Computed values

Crystal & Space group & Case & Method & Work function [eV] \\
\hline
Mn2OsN & P-6m2 & (0001) surface, no spin & r²SCAN & 5.69 \\
L12-ordered CoPt$_3$ & - & (221)-oriented surface & r²SCAN & 5.08 \\